transition-state theory on rev-vdW-DF2//r2SCAN+rVV10 (no better than guessing on published processes) run on disordered RuO2 layer on Ru(0001), with 3.8 OH per nm² (a model of ruthenium's native oxide) versus amorphous SiO2 with 4.1 OH per nm², initial uptake of tricarbonyl(trimethylenemethane)ruthenium after the inhibitor aniline (100 Pa; a layer with a one-molecule gap in each cell wherever it stays), gas-phase precursor at a pressure of 10 Pa (remark: this method missed its lab check on sticking probabilities; first steps on ideal surfaces, not a film's selectivity; one patch of a glass that a learned potential made; the limits are for a further step that takes 1 s or no time; the reference surface relaxed to a lower form; the slab has a lower form; this approach missed its lab check on selectivity; uptake on oxidised Ru is rough) finished: log₁₀ of uptake rate on oxidized Ru over SiO2 (lower limit, 150 °C) = -8.6, log₁₀ of uptake rate on oxidized Ru over SiO2 (lower limit, 250 °C) = -7.1, log₁₀ of uptake rate on oxidized Ru over SiO2 (lower limit, 350 °C) = -5.9, upper limit of log10 of the uptake rate on oxidized Ru over that on SiO2 at 150 °C = -5.1, upper limit of log10 of the uptake rate on oxidized Ru over that on SiO2 at 250 °C = -1.9, upper limit of log10 of the uptake rate on oxidized Ru over that on SiO2 at 350 °C = 0.5